Calculated properties

1. amorphous gallium-zinc oxide (5:1 Ga:Zn), O vacancy holding one H (charge 0; as H on metal; the missing O was bonded to 3 Ga; nearest metals Ga at 1.9 Å, Ga at 1.9 Å, Ga at 2.0 Å, Ga at 3.6 Å and Zn at 3.7 Å): DFT-r2SCAN (remark: not checked against measurements; a learned potential made the glass; this form is never the stable one in HSE06) square root of the second central moment of the full EPR spectrum due to In, Ga and H hyperfine interactions 69.3 mT, root-mean-square width of the entire electron spin resonance spectrum arising from indium, gallium and hydrogen hyperfine interactions (neglecting the nucleus that broadens it most) 48.6 mT, spin participation number divided by the number of atoms in the cell (N ≈ 170) 0.041
2. low-density a-InGaZnO4 model with ρ = 5.53 g·cm⁻³, O vacancy holding one H (charge 0; as H on metal; the missing O was bonded to 2 In, 1 Ga and 1 Zn; nearest metals Zn at 1.6 Å, In at 2.1 Å, In at 2.7 Å, Ga at 3.2 Å and Zn at 3.5 Å): LAK on r2SCAN geometries (remark: not checked against measurements; a learned potential made the glass; this form is never the stable one in HSE06) square root of the second central moment of the full EPR spectrum due to In, Ga and H hyperfine interactions 549.1 mT, root-mean-square width of the entire electron spin resonance spectrum arising from indium, gallium and hydrogen hyperfine interactions (neglecting the nucleus that broadens it most) 28.6 mT, spin participation number divided by the number of atoms in the cell (N ≈ 170) 0.035
3. amorphous In-Ga-Zn oxide (In:Ga:Zn = 4:1:1), O vacancy holding one H (charge 0; as H on metal; the missing O was bonded to 3 In and 1 Ga; nearest metals In at 2.1 Å, In at 2.4 Å, Ga at 2.6 Å, In at 3.0 Å and In at 3.0 Å): DFT-r2SCAN (remark: not checked against measurements; a learned potential made the glass; this form is never the stable one in HSE06) square root of the second central moment of the full EPR spectrum due to In, Ga and H hyperfine interactions 81.3 mT, root-mean-square width of the entire electron spin resonance spectrum arising from indium, gallium and hydrogen hyperfine interactions (neglecting the nucleus that broadens it most) 36.5 mT, spin participation number divided by the number of atoms in the cell (N ≈ 170) 0.038
4. amorphous gallium-zinc oxide (1:5 Ga:Zn), O vacancy (charge +1; the missing O was bonded to 1 Ga and 2 Zn; nearest metals Ga at 1.7 Å, Zn at 1.9 Å, Zn at 2.3 Å, Zn at 3.3 Å and Zn at 3.6 Å): DFT-r2SCAN (remark: not checked against measurements; a learned potential made the glass; the structure isn't a minimum in HSE06; this form is never the stable one in HSE06) square root of the second central moment of the full EPR spectrum due to In, Ga and H hyperfine interactions 69.2 mT, root-mean-square width of the entire electron spin resonance spectrum arising from indium, gallium and hydrogen hyperfine interactions (neglecting the nucleus that broadens it most) 0.6 mT, spin participation number divided by the number of atoms in the cell (N ≈ 150) 0.046
5. amorphous indium-gallium oxide (1:5 In:Ga), O vacancy holding one H (charge 0; with one electron trapped on metals): LAK on r2SCAN geometries (remark: not checked against measurements; a learned potential made the glass; such forms are almost never the stable ones; some sites may ionize in a larger cell; some sites aren't minima in HSE06) average overall EPR linewidth (standard deviation) from In, Ga and H hyperfine interactions for 13 sites 286.2 mT, narrowest overall EPR linewidth (standard deviation) from In, Ga and H hyperfine interactions across 13 sites 119.6 mT, square root of the second central moment of the full In, Ga and H EPR hyperfine pattern, maximum over 13 sites 676.6 mT, 1σ variation in the total rms hyperfine broadening of the ESR spectrum by In, Ga and H nuclei over 13 sites 188.3 mT
6. amorphous In-Zn oxide (In:Zn = 1:3), interstitial H (charge 0; as H on metal; nearest metals Zn at 1.7 Å, Zn at 2.1 Å, Zn at 2.5 Å, Zn at 2.8 Å and Zn at 3.1 Å): LAK on r2SCAN geometries (remark: not checked against measurements; a learned potential made the glass; the structure isn't a minimum in HSE06; this form is never the stable one in HSE06) square root of the second central moment of the full EPR spectrum due to In, Ga and H hyperfine interactions 14.1 mT, root-mean-square width of the entire electron spin resonance spectrum arising from indium, gallium and hydrogen hyperfine interactions (neglecting the nucleus that broadens it most) 3.5 mT, spin participation number divided by the number of atoms in the cell (N ≈ 150) 0.057
7. amorphous multicomponent oxide with In, Ga and Zn cations in a mole ratio of 1:2:1, interstitial H (charge 0; as H on metal; nearest metals Zn at 1.7 Å, Ga at 2.3 Å, Ga at 2.6 Å, Ga at 2.9 Å and Ga at 3.0 Å): LAK on r2SCAN geometries (remark: not checked against measurements; a learned potential made the glass; this form is never the stable one in HSE06) square root of the second central moment of the full EPR spectrum due to In, Ga and H hyperfine interactions 18.5 mT, root-mean-square width of the entire electron spin resonance spectrum arising from indium, gallium and hydrogen hyperfine interactions (neglecting the nucleus that broadens it most) 4.0 mT, spin participation number divided by the number of atoms in the cell (N ≈ 170) 0.033
8. amorphous In-Ga-Zn oxide (In:Ga:Zn = 1:1:2), O vacancy (charge +1; the missing O was bonded to 1 Ga and 2 Zn; nearest metals Ga at 1.8 Å, Zn at 2.0 Å, Zn at 2.4 Å, Zn at 3.5 Å and Zn at 3.7 Å): DFT-r2SCAN (remark: not checked against measurements; a learned potential made the glass; this form is never the stable one in HSE06) square root of the second central moment of the full EPR spectrum due to In, Ga and H hyperfine interactions 57.8 mT, root-mean-square width of the entire electron spin resonance spectrum arising from indium, gallium and hydrogen hyperfine interactions (neglecting the nucleus that broadens it most) 9.8 mT, spin participation number divided by the number of atoms in the cell (N ≈ 160) 0.049
9. amorphous In-Zn oxide (In:Zn = 5:1), interstitial H (charge 0; as H on metal; nearest metals Zn at 1.9 Å, Zn at 2.8 Å, Zn at 3.0 Å, In at 3.0 Å and In at 3.1 Å): HSE06 on r2SCAN geometries (remark: not checked against measurements; a learned potential made the glass; this form is never the stable one in HSE06) square root of the second central moment of the full EPR spectrum due to In, Ga and H hyperfine interactions 21.7 mT, root-mean-square width of the entire electron spin resonance spectrum arising from indium, gallium and hydrogen hyperfine interactions (neglecting the nucleus that broadens it most) 6.9 mT, spin participation number divided by the number of atoms in the cell (N ≈ 170) 0.021
10. amorphous gallium-zinc oxide (2:1 Ga:Zn), O vacancy (charge +1): LAK on r2SCAN geometries (remark: not checked against measurements; a learned potential made the glass; such forms are almost never the stable ones; some sites may ionize in a larger cell) average overall EPR linewidth (standard deviation) from In, Ga and H hyperfine interactions for 24 sites 82.4 mT, narrowest overall EPR linewidth (standard deviation) from In, Ga and H hyperfine interactions across 24 sites 25.6 mT, square root of the second central moment of the full In, Ga and H EPR hyperfine pattern, maximum over 24 sites 137.2 mT, 1σ variation in the total rms hyperfine broadening of the ESR spectrum by In, Ga and H nuclei over 24 sites 30.6 mT
11. amorphous indium-gallium oxide (2:1 In:Ga), O vacancy (charge +1; the missing O was bonded to 3 In; nearest metals In at 1.9 Å, In at 2.1 Å, In at 2.3 Å, In at 3.4 Å and In at 3.4 Å): LAK on r2SCAN geometries (remark: not checked against measurements; a learned potential made the glass; this form is never the stable one in HSE06) square root of the second central moment of the full EPR spectrum due to In, Ga and H hyperfine interactions 309.1 mT, root-mean-square width of the entire electron spin resonance spectrum arising from indium, gallium and hydrogen hyperfine interactions (neglecting the nucleus that broadens it most) 62.5 mT, spin participation number divided by the number of atoms in the cell (N ≈ 180) 0.046
12. amorphous indium-gallium oxide (1:1 In:Ga), O vacancy (charge +1; the missing O was bonded to 3 Ga; nearest metals Ga at 1.9 Å, Ga at 2.2 Å, Ga at 2.2 Å, Ga at 3.3 Å and In at 3.3 Å): DFT-r2SCAN (remark: not checked against measurements; a learned potential made the glass; it may ionize in a larger cell; this form is never the stable one in HSE06) square root of the second central moment of the full EPR spectrum due to In, Ga and H hyperfine interactions 81.2 mT, root-mean-square width of the entire electron spin resonance spectrum arising from indium, gallium and hydrogen hyperfine interactions (neglecting the nucleus that broadens it most) 32.8 mT, spin participation number divided by the number of atoms in the cell (N ≈ 180) 0.050
13. amorphous In-Ga-Zn oxide (In:Ga:Zn = 5:1:6), O vacancy (charge +1; the missing O was bonded to 1 In and 2 Zn; nearest metals Zn at 1.9 Å, Zn at 1.9 Å, In at 2.3 Å, Zn at 2.8 Å and Zn at 3.1 Å): DFT-r2SCAN (remark: not checked against measurements; a learned potential made the glass; it may ionize in a larger cell; this form is never the stable one in HSE06) square root of the second central moment of the full EPR spectrum due to In, Ga and H hyperfine interactions 30.9 mT, root-mean-square width of the entire electron spin resonance spectrum arising from indium, gallium and hydrogen hyperfine interactions (neglecting the nucleus that broadens it most) 22.3 mT, spin participation number divided by the number of atoms in the cell (N ≈ 160) 0.093
14. amorphous multicomponent oxide with In, Ga and Zn cations in a mole ratio of 2:1:1, O vacancy (charge +1; the missing O was bonded to 1 In and 2 Ga; nearest metals Ga at 1.8 Å, In at 2.0 Å, Ga at 2.2 Å, Zn at 3.4 Å and In at 3.6 Å): DFT-r2SCAN (remark: not checked against measurements; a learned potential made the glass; this form is never the stable one in HSE06) square root of the second central moment of the full EPR spectrum due to In, Ga and H hyperfine interactions 107.3 mT, root-mean-square width of the entire electron spin resonance spectrum arising from indium, gallium and hydrogen hyperfine interactions (neglecting the nucleus that broadens it most) 71.1 mT, spin participation number divided by the number of atoms in the cell (N ≈ 170) 0.045
15. amorphous indium-zinc oxide (2:1 In:Zn), O vacancy (charge +1; the missing O was bonded to 2 In and 1 Zn; nearest metals Zn at 2.0 Å, In at 2.0 Å, In at 2.0 Å, In at 3.6 Å and Zn at 3.6 Å): DFT-r2SCAN (remark: not checked against measurements; a learned potential made the glass; the structure isn't a minimum in HSE06; it may ionize in a larger cell; this form is never the stable one in HSE06) square root of the second central moment of the full EPR spectrum due to In, Ga and H hyperfine interactions 414.7 mT, root-mean-square width of the entire electron spin resonance spectrum arising from indium, gallium and hydrogen hyperfine interactions (neglecting the nucleus that broadens it most) 23.4 mT, spin participation number divided by the number of atoms in the cell (N ≈ 170) 0.041
16. amorphous Ga2O3, O vacancy (charge +1; the missing O was bonded to 3 Ga; nearest metals Ga at 1.9 Å, Ga at 2.0 Å, Ga at 2.2 Å, Ga at 3.1 Å and Ga at 3.3 Å): DFT-r2SCAN (remark: not checked against measurements; a learned potential made the glass; this form is never the stable one in HSE06) square root of the second central moment of the full EPR spectrum due to In, Ga and H hyperfine interactions 107.5 mT, root-mean-square width of the entire electron spin resonance spectrum arising from indium, gallium and hydrogen hyperfine interactions (neglecting the nucleus that broadens it most) 8.0 mT, spin participation number divided by the number of atoms in the cell (N ≈ 180) 0.028